Relaxed structures from a DFT study of an ordered monolayer of the alkene C9H10 (Si-H* + R-CH=CH2 → Si-CH2CH2R*, R = benzyl) on Si(100)-(2×1), with one H on each dimer atom; 3.38 molecules per nm², 2 per cell

They can include metastable forms, forms that only their symmetry keeps from distorting, and reference structures, such as a clean host or a free molecule. Many lattices were held, and may come from another functional. Learned potentials proposed many of the starting structures, and made any amorphous part.

A slab (18 C, 32 H and 28 Si atoms), relaxed in rev-vdW-DF2 with the first 16 atoms held:
78
Lattice="5.4358 -5.4358 0 5.4358 5.4358 0 0 0 36" pbc="T T F"
H 3.521 -1.914 1
H 4.632 -0.804 1
H 0.806 0.806 1.006
H 6.239 0.804 1
H 1.912 1.912 1.006
H 7.35 1.914 1
H 3.524 3.523 1.006
H 4.63 4.63 1.006
Si 2.718 -2.718 1.928
Si 0 0 1.928
Si 5.436 0 1.928
Si 2.718 2.718 1.928
Si 4.077 -4.077 3.287
Si 1.359 -1.359 3.287
Si 6.795 -1.359 3.287
Si 4.077 1.359 3.287
Si 5.411 -2.691 4.66
Si 2.738 -0.026 4.66
Si 8.13 0.023 4.662
Si 5.463 2.696 4.657
Si 6.788 -4.079 5.947
Si 4.084 4.078 5.947
Si 4.076 -1.358 6.116
Si 6.793 1.362 6.115
Si 5.423 -5.423 7.29
Si 2.732 2.703 7.263
Si 2.717 -2.717 7.532
Si 5.434 0.004 7.529
Si 6.889 -1.442 8.744
Si 1.29 -1.264 8.778
Si 9.567 1.278 8.813
Si 3.992 1.431 8.799
Si 5.954 -3.212 9.995
Si 4.933 3.246 10.002
Si 8.615 -0.507 10.061
Si 2.213 0.496 10.065
H 5.595 -2.744 11.382
H 5.393 2.843 11.383
H 6.915 0.369 11.619
H 3.697 -0.523 11.759
C 7.926 -0.054 11.788
C 2.738 0.024 11.844
H 8.899 1.868 12.036
H 3.389 2.072 12.223
H 2.012 -0.694 12.27
H 7.775 -0.995 12.351
C 8.772 0.927 12.603
H 9.789 0.51 12.739
C 2.904 1.242 12.769
H 1.91 1.62 13.07
H 5.286 3.124 13.515
H 5.262 -3.128 13.629
H 4.716 0.527 13.696
H 7.118 1.609 13.812
C 3.737 0.929 14.023
C 8.148 1.235 13.964
C 4.765 -2.783 14.539
H 8.038 0.288 14.528
C 4.784 3.189 14.486
H 3.252 0.122 14.598
C 3.464 -3.214 14.833
C 3.953 2.136 14.904
H 5.639 5.121 14.947
H 6.465 -1.596 15.146
C 4.983 4.314 15.288
C 5.447 -1.909 15.392
C 2.855 -2.725 16.001
C 3.323 2.248 16.15
H 7.269 2.398 16.241
C 9.778 -1.021 16.526
H 2.671 1.437 16.493
C 4.833 -1.439 16.553
C 3.528 -1.848 16.851
C 3.511 3.377 16.954
H 9.922 -0.133 17.147
H 5.361 -0.749 17.215
H 3.03 -1.477 17.751
H 8.438 -1.99 17.918

A slab (18 C, 32 H and 28 Si atoms), relaxed in rev-vdW-DF2 with the first 16 atoms held:
78
Lattice="8.1537 -2.7179 0 5.4358 5.4358 0 0 0 36" pbc="T T F"
H 4.632 -0.804 1
H 0.806 0.806 1.006
H 6.239 0.804 1
H 1.912 1.912 1.006
H 7.35 1.914 1
H 3.523 3.524 1.006
H 8.957 3.522 1
H 4.63 4.63 1.006
Si 0 0 1.928
Si 5.436 0 1.928
Si 2.718 2.718 1.928
Si 8.154 2.718 1.928
Si 6.795 -1.359 3.287
Si 4.077 1.359 3.287
Si 9.513 1.359 3.287
Si 6.795 4.077 3.287
Si 2.744 -0.025 4.652
Si 8.126 0.026 4.652
Si 5.459 2.693 4.654
Si 10.852 2.74 4.653
Si 9.511 -1.357 5.926
Si 4.08 4.077 5.938
Si 6.795 1.363 6.106
Si 9.512 4.07 6.099
Si 10.853 0.011 7.253
Si 5.457 5.426 7.256
Si 5.432 -0.004 7.501
Si 8.158 2.718 7.522
Si 6.897 -1.43 8.729
Si 3.967 1.424 8.727
Si 9.579 1.274 8.784
Si 6.739 4.162 8.782
Si 4.925 3.199 9.949
Si 8.635 -0.504 10.035
Si 2.23 0.508 10.049
Si 11.396 2.221 9.964
H 5.291 2.767 11.344
H 3.99 -0.458 11.437
H 7.053 0.725 11.445
H 11.053 2.632 11.376
C 3.017 -0.01 11.723
C 7.86 0.007 11.703
H 7.346 -0.884 12.111
H 7.462 3.519 12.056
H 3.266 0.913 12.282
H 9.28 1.516 12.346
H 5.671 5.223 12.414
C 7.693 4.442 12.621
C 8.777 0.624 12.761
H 9.58 -0.086 13.029
H 3.966 3.724 13.101
C 6.396 5.009 13.222
H 8.359 4.134 13.447
H 5.536 -0.052 13.665
H 1.187 0.543 13.704
H 7.24 1.784 13.738
C 8.017 1.058 14.033
C 4.515 3.494 14.019
C 5.762 4.093 14.242
C 6.085 -0.523 14.487
H 8.719 1.596 14.695
C 7.37 -0.059 14.812
H 2.985 2.163 14.768
C 3.959 2.623 14.961
H 9.92 3.541 14.955
C 5.486 -1.547 15.224
C 6.426 3.814 15.446
H 7.392 4.29 15.65
C 8.029 -0.646 15.902
C 4.641 2.339 16.145
H 9.024 -0.283 16.182
C 11.59 3.316 16.308
C 5.877 2.944 16.388
C 7.429 -1.664 16.647
H 4.216 1.644 16.873
H 11.124 2.511 16.882
H 6.417 2.731 17.314
H 7.959 -2.104 17.494

A slab (18 C, 32 H and 28 Si atoms), relaxed in rev-vdW-DF2 with the first 16 atoms held:
78
Lattice="5.4358 -5.4358 0 5.4358 5.4358 0 0 0 36" pbc="T T F"
H 3.521 -1.914 1
H 4.632 -0.804 1
H 0.806 0.806 1.006
H 6.239 0.804 1
H 1.912 1.912 1.006
H 7.35 1.914 1
H 3.524 3.523 1.006
H 4.63 4.63 1.006
Si 2.718 -2.718 1.928
Si 0 0 1.928
Si 5.436 0 1.928
Si 2.718 2.718 1.928
Si 4.077 -4.077 3.287
Si 1.359 -1.359 3.287
Si 6.795 -1.359 3.287
Si 4.077 1.359 3.287
Si 5.412 -2.69 4.658
Si 2.737 -0.027 4.662
Si 8.129 0.021 4.659
Si 5.466 2.695 4.658
Si 6.787 -4.077 5.946
Si 4.08 4.074 5.941
Si 4.076 -1.36 6.116
Si 6.8 1.362 6.115
Si 10.84 0.024 7.278
Si 2.743 2.692 7.266
Si 2.72 -2.717 7.537
Si 5.441 -0.001 7.521
Si 6.909 -1.434 8.733
Si 1.272 -1.253 8.745
Si 9.574 1.283 8.834
Si 4.005 1.416 8.805
Si 5.983 -3.204 9.989
Si 4.938 3.244 9.994
Si 8.627 -0.515 10.08
Si 2.226 0.467 10.058
H 5.604 -2.705 11.36
H 5.407 2.889 11.381
H 3.071 -1.3 11.539
C 2.732 -0.266 11.756
C 7.897 -0.202 11.831
H 7.465 0.818 11.832
H 7.037 -0.892 11.913
H 4.727 0.571 11.871
H 5.108 -4.901 12.151
H 1.828 -0.366 12.386
C 3.832 0.484 12.514
H 3.501 1.519 12.726
H 4.022 -3.765 12.933
H 9.251 -1.393 13.047
C 8.815 -0.376 13.048
C 9.921 0.672 13.06
H 5.624 2.146 13.357
H 6.364 -2.898 13.591
H 4.466 -1.272 13.596
C 4.208 -0.217 13.82
H 8.209 -0.289 13.967
C 5.972 1.596 14.236
C 5.4 -4.716 14.263
C 6.329 -3.664 14.373
H 3.315 -0.264 14.472
C 5.351 0.395 14.604
H 7.516 3.044 14.657
C 7.049 2.106 14.969
H 4.67 4.357 15.22
C 5.374 5.191 15.277
C 7.2 -3.58 15.458
H 7.911 -2.751 15.519
C 5.83 -0.27 15.746
H 5.363 -1.213 16.048
C 7.523 1.427 16.091
C 0.809 -0.162 16.369
C 6.902 0.236 16.482
C 1.726 0.885 16.464
H 8.375 1.817 16.654
H 6.212 4.502 17.142
H 2.412 0.945 17.312
H 7.262 -0.308 17.359
